DFT results

Si at the Σ13 (510)[001] STGB in fcc Cu, one solute atom per 0.98 nm²
functional: DFT-r2SCAN
remark: not checked against measurements
surface binding energy of the solute relative to a substitutional site in bulk Cu, negative for binding, at the most stable site on either fracture surface: -0.45 eV